{"formula": "WMoS4", "case": "2D sheet", "xc": "rSCAN", "CBM depth below vacuum [eV]": 4.34}